Simulation summary

Formula & Case & Theory & Remark & Result \\
\hline
SiH3CH3_ads → SiH2CH3_ads + H_ads on silicon-terminated Mo3Si(110) & - & r2SCAN+rVV10//rev-vdW-DF2 & the same calculation in rev-vdW-DF2 missed its lab check & barrier height from the adsorbed reactant to the transition state 0.26 eV; apparent activation energy relative to the gas-phase reactant -1.28 eV \\
heterobilayer with WS2 on top of polar CuGaP2Se6 & 2×2 on 1×1 cells, the polar layer strained to fit, the polar layer's dipole away from WS2, which lies on its side without the Cu & rev-vdW-DF2 & not checked against measurements & VB edge position relative to E_vac on the upper side -5.892 eV; energy of the conduction band bottom with the top-side vacuum level set to zero -5.014 eV \\